| Formula | Space group | Method | Remark | Result |
|---|---|---|---|---|
| Y<sub>3</sub>Sb<sub>2</sub>Se | P-3m1 | r²SCAN | - | phonon-limited in-plane resistivity ρ<sub>ab</sub> at 300 K 26.75 μΩ cm; ρ<sub>c</sub> (phonon-limited, 300 K) 36.75 μΩ cm; λ 0.274; electron MFP at 300 K 9.203 nm |
| In3Ga5Sb8 | R3m | PBEsol | without LO-TO splitting | highest optical phonon frequency at Γ 209 cm-1 |
| Pd<sub>2</sub>CuSn intermetallic | I4/mmm | LDA | - | electronic DOS in a window of about ±0.2 eV centered on the Fermi energy 0.454 states/eV per atom; average Fermi velocity 6.815 10⁵ m/s |
| HfAuAg<sub>2</sub> intermetallic | I4/mmm | MS-B86bl | - | electronic DOS in a window of about ±0.2 eV centered on the Fermi energy 0.508 states/eV per atom; average Fermi velocity 4.740 10⁵ m/s |